Simulation summary

trigonal BaAlSnH (P3m1), (11-20) surface plane, 9.1 Å film | GGA-PBEsol | electron affinity χ 3.49 eV
tetragonal Rb<sub>2</sub>AgAuH<sub>6</sub> (I4/mmm), (100) surface plane, 8.7 Å film | HSE06 hybrid DFT | electron affinity χ 1.81 eV